DFT results

monoclinic Y2Pt2In3 (C2/m, monoclinic) by HISS => density of states N(E) averaged over approximately EF ± 0.2 eV 0.565 states/eV per atom
tetragonal Sc2FeAg(110) slab (P4/mmm, tetragonal), 6.6 Å thick by WC (remark: doubtful) => density of states N(E) averaged over approximately EF ± 0.2 eV 1.174 states/eV per atom
TaRuGe (P-6m2), (11-20) surface, 10.6 Å film by WC => density of states N(E) averaged over approximately EF ± 0.2 eV 0.852 states/eV per atom
W2STe3 (Pm), sheet, 2 layers by r2SCAN+rVV10 => density of states N(E) averaged over approximately EF ± 0.2 eV 0.152 states/eV per atom